Calculated properties

Task: estimate the r2SCAN result for the (100) surface plane of SrCaGe (Pnma, no. 62) (remark: on (100), next to Ca, Ge and Sr).
Answer: r2SCAN H2(g) dissociative chemisorption barrier 0.08 eV, r2SCAN transition-state energy for H2 dissociation 0.08 eV and dissociative chemisorption energy of H2 with fragments on neighbouring sites at the r²SCAN level -0.52 eV

Q: What does r2SCAN give for the (10-17) surface of NiCu6 (R-3m) (remark: on (10−17), with the saddle 0.49 eV below the gas)?
A: The r2SCAN H2(g) dissociative chemisorption barrier is 0 eV.

Task: estimate the r2SCAN result for the (011) surface plane of MnP-type iridium monosilicide (Pnma, no. 62) (remark: on (011), nearest to Ir).
Answer: r2SCAN H2(g) dissociative chemisorption barrier 0.08 eV and r2SCAN transition-state energy for H2 dissociation 0.08 eV

Q: What does r2SCAN give for the (110) surface plane of MgTe (magnesium telluride) (F-43m, no. 216) (remark: on (110), next to Mg and Te)?
A: The r2SCAN H2(g) dissociative chemisorption barrier is 1.564 eV, the activation barrier Ea for H2(ads) dissociation calculated with the r2SCAN functional is 1.66 eV, the r2SCAN transition-state energy for H2 dissociation is 1.56 eV and the dissociative chemisorption energy of H2 with fragments on neighbouring sites at the r²SCAN level is 1.52 eV.

Q: What does r2SCAN give for the (001) surface plane of BaSbSe2F (P-1, no. 2) (remark: on (001), nearest to Sb and Se)?
A: The r2SCAN H2(g) dissociative chemisorption barrier is 1.253 eV, the dissociative chemisorption energy of H2 with fragments on neighbouring sites at the r²SCAN level is 1.12 eV and the r2SCAN transition-state energy for H2 dissociation is 1.25 eV.

Q: What does r2SCAN give for the (103) surface plane of La2InO2 (I4/mmm, no. 139) (remark: on (103), next to In and La)?
A: The r2SCAN H2(g) dissociative chemisorption barrier is 0.246 eV, the r2SCAN transition-state energy for H2 dissociation is 0.25 eV and the dissociative chemisorption energy of H2 with fragments on neighbouring sites at the r²SCAN level is -1.00 eV.

Task: estimate the r2SCAN result for the (114) surface plane of CuGa3As2Te2 (P-4m2, no. 115) (remark: on (114), next to Ga and Te).
Answer: r2SCAN H2(g) dissociative chemisorption barrier 0.864 eV, r2SCAN transition-state energy for H2 dissociation 0.86 eV and dissociative chemisorption energy of H2 with fragments on neighbouring sites at the r²SCAN level 0.42 eV

Q: What does r2SCAN give for the (10-10) surface plane of Fe3GaSi2 (P6/mmm, no. 191) (remark: on the FeGa side of (10−10), with the saddle 0.40 eV below the gas)?
A: The r2SCAN H2(g) dissociative chemisorption barrier is 0 eV.

Q: What does r2SCAN give for the (10-14) surface plane of ScNbCN (R3m, no. 160) (remark: on the first side of (10−14), next to C and Sc)?
A: The r2SCAN H2(g) dissociative chemisorption barrier is 0.462 eV, the activation barrier Ea for H2(ads) dissociation calculated with the r2SCAN functional is 0.59 eV, the r2SCAN transition-state energy for H2 dissociation is 0.46 eV and the dissociative chemisorption energy of H2 with fragments on neighbouring sites at the r²SCAN level is 0.33 eV.

Task: estimate the r2SCAN result for the (110) surface plane of LiMg2Ga (Fm-3m, no. 225) (remark: on (110), nearest to Ga and Li).
Answer: r2SCAN H2(g) dissociative chemisorption barrier 0.749 eV and r2SCAN transition-state energy for H2 dissociation 0.75 eV

Task: estimate the r2SCAN result for the (110) surface plane of Ag2GaAlTe4 (I-4, no. 82) (remark: on (110), next to Ga and Te).
Answer: r2SCAN H2(g) dissociative chemisorption barrier 0.903 eV, dissociative chemisorption energy of H2 with fragments on neighbouring sites at the r²SCAN level 0.53 eV and r2SCAN transition-state energy for H2 dissociation 0.90 eV

Q: What does r2SCAN give for the (010) surface plane of orthorhombic perovskite calcium iridate (remark: on the O side of (010), with the saddle 0.12 eV below the gas)?
A: The r2SCAN H2(g) dissociative chemisorption barrier is 0 eV.

Q: What does r2SCAN give for the (110) surface plane of InGaBi2 (I-42d, no. 122) (remark: on (110), next to Bi and Ga)?
A: The r2SCAN H2(g) dissociative chemisorption barrier is 1.162 eV, the dissociative chemisorption energy of H2 with fragments on neighbouring sites at the r²SCAN level is 0.44 eV and the r2SCAN transition-state energy for H2 dissociation is 1.16 eV.

Task: estimate the r2SCAN result for the (102) surface plane of In2BiAs (I-42d, no. 122) (remark: on (102), next to As and In).
Answer: r2SCAN H2(g) dissociative chemisorption barrier 1.148 eV, dissociative chemisorption energy of H2 with fragments on neighbouring sites at the r²SCAN level 0.16 eV and r2SCAN transition-state energy for H2 dissociation 1.15 eV

Task: estimate the r2SCAN result for the (011) surface plane of MnP-type rhodium germanide (remark: on (011), with the saddle 0.02 eV below the gas).
Answer: r2SCAN H2(g) dissociative chemisorption barrier 0 eV

Q: What does r2SCAN give for the (0001) surface plane of BaZnGe (P63/mmc, no. 194) (remark: on (0001), with the saddle 0.07 eV below the gas)?
A: The r2SCAN H2(g) dissociative chemisorption barrier is 0 eV.

Q: What does the study of a molecule's splitting in DFT (r2SCAN, on a path from the gas that only a learned potential relaxed) give for the (110) surface plane of Ta3Al2C (P4132, no. 213) (remark: on (110))?
A: The r2SCAN H2(g) dissociative chemisorption barrier is 0 eV.

Task: estimate the r2SCAN result for the (102) surface plane of stannite Cu2CdGeTe4 (remark: on (102), next to Ge and Te).
Answer: r2SCAN H2(g) dissociative chemisorption barrier 0.91 eV, r2SCAN transition-state energy for H2 dissociation 0.91 eV and dissociative chemisorption energy of H2 with fragments on neighbouring sites at the r²SCAN level 0.00 eV

Q: What does the study of a molecule's splitting in DFT (r2SCAN, on a path from the gas that only a learned potential relaxed) give for the (301) surface of FeNi8 (I4/mmm) (remark: on (301))?
A: The r2SCAN H2(g) dissociative chemisorption barrier is 0 eV.

Task: estimate the r2SCAN result for the (010) surface plane of Mg6AgGa3 (P21/m, no. 11) (remark: on (010), nearest to Ga and Mg).
Answer: r2SCAN H2(g) dissociative chemisorption barrier 0.766 eV and r2SCAN transition-state energy for H2 dissociation 0.77 eV

Q: What does r2SCAN give for the (0001) surface plane of Ti3Ga2C2 (R-3m, no. 166) (remark: on (0001), next to Ga)?
A: The r2SCAN H2(g) dissociative chemisorption barrier is 0.83 eV, the r2SCAN transition-state energy for H2 dissociation is 0.83 eV and the dissociative chemisorption energy of H2 with fragments on neighbouring sites at the r²SCAN level is -0.41 eV.

Q: What does r2SCAN give for the (110) surface plane of Zr4CN (Imma, no. 74) (remark: on (110), with the saddle 0.11 eV below the gas)?
A: The r2SCAN H2(g) dissociative chemisorption barrier is 0 eV.

Task: estimate the r2SCAN result for the (101) surface of C2O2N2Br2 (P21/c) (remark: on (101), nearest to C and O).
Answer: r2SCAN H2(g) dissociative chemisorption barrier 1.064 eV and r2SCAN transition-state energy for H2 dissociation 1.06 eV

Q: What does r2SCAN give for the (001) surface plane of Ti3Mn2Hg (P4/mmm, no. 123) (remark: on the Ti side of (001), nearest to Ti)?
A: The r2SCAN H2(g) dissociative chemisorption barrier is 0 eV.